First-principles data

| formula | space group | system | method | remark | result |
|---|---|---|---|---|---|
| m-hafnium dioxide | - | complex of a calcium dopant on a hafnium site and a vacant oxygen site, charge +1, spin 1/2, on the O site with 3 Hf at a mean 2.08 Å, about C1 symmetry, nucleus: O with 2 Hf at 2.12 to 2.23 Å and 1 Ca at 2.26 Å, with the most spin | PBEsol on HSE06 geometries | this charge is never the stable one | isotropic hyperfine interaction with the oxygen-17 nucleus -21.3 MHz; uniaxial hyperfine constant b of the oxygen-17 nucleus (A∥ = a + 2b) -82.9 MHz; electric quadrupole interaction constant eQV_zz/h of O-17 -9.11 MHz; site spin magnetisation (Voronoi-cell integration) 0.564 electrons |
| Sc(N(CH$_3$)$_2$)3 + Si$_2$H$_6$ → Sc(N(CH$_3$)$_2$)2(SiH$_3$) + SiH$_3$N(CH$_3$)$_2$ (silylation, gas phase) | - | - | transition-state theory with Eckart tunneling on PW6B95-D3(BJ)//ωB97X-D3(BJ) | not checked against measurements; overstated, as the saddle lies below the reactants | base-10 logarithm of the limiting high-pressure rate constant k$_∞$ in cm³ molecule⁻¹ s⁻¹ at 100 °C -14.0; base-10 logarithm of the limiting high-pressure rate constant k$_∞$ in cm³ molecule⁻¹ s⁻¹ at 200 °C -13.9; base-10 logarithm of the limiting high-pressure rate constant k$_∞$ in cm³ molecule⁻¹ s⁻¹ at 300 °C -14.1; base-10 logarithm of the limiting high-pressure rate constant k$_∞$ in cm³ molecule⁻¹ s⁻¹ at 400 °C -14.3 |
| gallium antimonide | F$\bar{4}$3m | Sb primary knock-on atom (PKA), PKA coordinated by 4 Ga, 144-atom supercell, 0 K, recoil direction [0.32 -0.48 1], 26° from the direction to a bonded neighbor, impact parameter 1.2 Å with the Ga atom 2.4 Å ahead | r2SCAN molecular dynamics | - | maximum kinetic energy of any atom other than the PKA at a recoil energy of 6.91 eV 2.8 eV; maximum kinetic energy of any atom other than the PKA at a recoil energy of 8.29 eV 3.4 eV; maximum kinetic energy of any atom other than the PKA at a recoil energy of 9.95 eV 4.1 eV; maximum kinetic energy of any atom other than the PKA at a recoil energy of 10.9 eV 4.5 eV; maximum kinetic energy of any atom other than the PKA at a recoil energy of 11.9 eV 4.9 eV |
| HfF$_4$(100) plus one HfF$_4$ unit | - | reaction Hf* + 4 F* + Si(CH3)3(OCH3)(g) → HfF3(OCH3)(g) + SiF(CH3)3(g) at the added Hf atom (originally bonded to 6 F), lateral cell area of 1.52 nm² | ωB97M-V//r2SCAN+rVV10 | r2SCAN+rVV10 missed its lab check on which materials etch | ΔE$_{overall}$ per atom removed 1.98 eV |
| wurtzite-type ZnO with sodium substituted on 4.17% and yttrium on 4.17% of the cation sites | - | zero external stress, single Zn$_{44}$Na$_2$Y$_2$O$_{48}$ SQS cell, lowest-lying free (unconstrained) switching path found, 48-f.u. cell | r2SCAN+rVV10 | - | V‡ per cation site 24.45 Å3; ratio of lattice constants c/a at the transition state 1.585; calculated VBM–CBM gap (at the transition state) 1.33 eV |
| V_S near the a-SiO$_2$/1L-MoS$_2$ interface | - | 1.5 Å into monolayer MoS$_2$ from interface 1, site bonded to 3 Mo | HISS | one site in one model; a nearby site is lower; a lower state of another sort isn't counted; includes a wider rearrangement of the stack; not converged with the cell's size; a broken-symmetry spin state; the same calculation in HSE06 missed its lab check | energy separation from the monolayer MoS$_2$ VBM up to the (-1/-2) transition level 2.09 eV |
| CH$_3$CH$_2$I* → CH$_2$CH$_2$I* + H* on Mo(110) precovered with 2.9 (CH$_3$)$_3$CN/nm² | - | simulation cell of 1.75 nm² in the surface plane | harmonic transition-state theory on r2SCAN+rVV10//rev-vdW-DF2 | the same calculation in rev-vdW-DF2 missed its lab check on clean surfaces' barriers; an adsorbed state may be short-lived; the barrier may be too high, as the path starts above the reactants' lowest state; the path may rise further; only an estimate, as no saddle converged; further bonds break past the saddle | log10 of the site-normalized backward rate constant in s⁻¹ at unit coverages, 300 °C 3.5 |
| individual Au adatom on Rh(111) at +3% (tensile) in-plane biaxial strain | - | - | transition-state theory on PBEsol | not checked against measurements; only a scale, as the barrier is under 3 kT | jump rate per path along the easiest diffusion direction at 400 °C 9.4e+10 s⁻¹ |